DFT results

## GeLaMn2Si (I4mm)
HSE results
average DOS within approximately ±0.4 eV of the Fermi level: 0.272 states/eV per atom
electron spin polarization in an energy window around E_F: -35.49 %
largest atomic spin magnetic moment: 4.236 Bohr magnetons